| Compound | Symmetry | System | Functional | Result |
|---|---|---|---|---|
| Zr2TiSe2 | I4/mmm | - | r2SCAN+rVV10 | net magnetization 0.00 μ_B/atom |
| Ga2Al4O9 | P-3c1 | (0001) surface | r²SCAN | ionization potential 6.76 eV |
| LaLu3Cr6O24 | P-1 | - | HSE | calculated band gap 3.35 eV |
| In₈Al₈Se₇S₉ | P1̄ | - | r²SCAN | elastic shear modulus 7 GPa; E 18 GPa |